Within HSE06 with spin–orbit coupling, electrons as charge carriers in LaYO2Se (P21/m) is found to have a Seebeck coefficient α for a doping density of 1e+18/cm³ at 300 K of -530 uV/K, a Seebeck coefficient α for a doping density of 1e+19/cm³ at 300 K of -333 uV/K, a Seebeck coefficient α for a doping density of 1e+20/cm³ at 300 K of -152 uV/K and a Seebeck coefficient α for a doping density of 1e+21/cm³ at 300 K of -51 uV/K.